Calculated properties

CdCl2-type cadmium bromide, atomically thin sheet, 2 ML
functional: HSE06@PBE
computed electronic band gap: 4.18 eV
observed: bulk CdBr2 (R-3m): band gap = 4.47 eV

monoclinic BaScAuSe3 [P2_1/m, no. 11]
functional: DFT-LDA
computed electronic band gap: 0.18 eV

beta-gallium(III) oxide [C2/m, no. 12], Be_Ga (4-fold site), 1 out of 16
functional: r2SCAN0
computed energy gap between occupied and unoccupied states: 3.749 eV
total spin moment ms of the cell: 1 μB
highest spin magnetic moment among all atomic sites: 0.836 μB

Li2CdSb, (110) slab, roughly 7 Å in thickness, outermost Cd sites occupied by Tl
functional: r2SCAN meta-GGA
remark: doubtful: the k-mesh, or the interpolation on it, may be too coarse
electron work function: 3.66 eV

tetragonal Sc2Ni4GaGe3 [P-4m2, no. 115], Cd_Ga, 1 out of 4
functional: r2SCAN meta-GGA
density of states within about 0.4 eV of the Fermi energy: 0.604 states/eV per atom

monoclinic Li4Al2GaBSe8 [C2, no. 5]
functional: r2SCAN meta-GGA
direction-averaged hole mass mh (harmonic mean): 0.556 m₀
enthalpy of mixing ΔH_mix from the I-4 end members Li2AlBSe4 and Li2AlGaSe4: 8.980 meV per atom

Nb2SC MAX phase [P6_3/mmc, no. 194], (11-20) face, film 6.5 angstroms in thickness
functional: AM05
remark: doubtful: it includes the strain energy of another functional's geometry
surface energy per unit area: 2.23 J/m^2

rhombohedral ordered In0.5Al0.5Sb [R3m, no. 160]
functional: DFT (PBEsol)
ΔHf: -0.08 eV atom⁻¹

trigonal PbRuTeO6 [P312, no. 149], (11-20) face, film 10.5 angstroms in thickness
functional: HSE06 hybrid DFT
electron affinity χ: 5.23 eV

orthorhombic NiCu5 [Amm2, no. 38], (010) face, film 5.0 angstroms in thickness
functional: HSE06 hybrid DFT
remark: doubtful: it includes the strain energy of another functional's geometry
surface energy per unit area: 1.61 J/m^2

Ga6AlAs4Sb3 [Cm], neutral Ga-on-As antisite (site 1 of 4), 42-atom cell, from the pure elements
functional: MACE-MPA-0 (machine-learned potential)
energy of formation: 1.19 eV

BiSe2 [C2/m]
functional: HSE06+D3
computed electronic band gap: 1.34 eV